Calculated properties

Q: What does vdW-DF-cx give for Cd5Y (Cmmm)?
A: The DOS near EF (about ±0.4 eV) is 0.468 states/eV per atom.

Task: estimate the OFR2 result for hexagonal HfNiGe (P-6m2).
Answer: DOS near EF (about ±0.4 eV) 0.494 states/eV per atom

Q: What does GGA-PBEsol give for trigonal Mg4NiPdAl2 (P-3m1) (2 + 2 superlattice) (remark: doubtful: the k-mesh, or the interpolation on it, may be too coarse)?
A: The DOS near EF (about ±0.4 eV) is 0.335 states/eV per atom.

Task: estimate the optB88-vdW result for rhombohedral VSe2 (R3m).
Answer: DOS near EF (about ±0.4 eV) 0.565 states/eV per atom, spin polarization P close to the Fermi level -2.82 % and maximum atom-resolved spin moment 0.856 Bohr magnetons

Task: estimate the optB88-vdW result for orthorhombic ZrV2C (Cmcm).
Answer: DOS near EF (about ±0.4 eV) 0.868 states/eV per atom

Task: estimate the HSE result for cubic LuLa3O (Pm-3m).
Answer: DOS near EF (about ±0.4 eV) 0.722 states/eV per atom

Q: What does LDA+SOC give for tetragonal Hf4CN2 (I-4m2)?
A: The DOS near EF (about ±0.4 eV) is 0.485 states/eV per atom.

Task: estimate the MS2 result for hexagonal CaAg2 (P6/mmm).
Answer: DOS near EF (about ±0.4 eV) 0.390 states/eV per atom

Q: What does HSE give for hexagonal Ba4Pt2AuZn (P-6m2)?
A: The DOS near EF (about ±0.4 eV) is 0.596 states/eV per atom.

Task: estimate the GGA-PBEsol result for hexagonal YLuNi4Sb2 (P-6m2) (1 + 1 superlattice).
Answer: DOS near EF (about ±0.4 eV) 0.622 states/eV per atom

Task: estimate the v2-sregTM result for Au2In3 (P-3m1).
Answer: DOS near EF (about ±0.4 eV) 0.371 states/eV per atom

Q: What does mBEEF give for trigonal ZrVPt4Ga2 (P-3m1) (2 + 2 superlattice)?
A: The DOS near EF (about ±0.4 eV) is 0.509 states/eV per atom.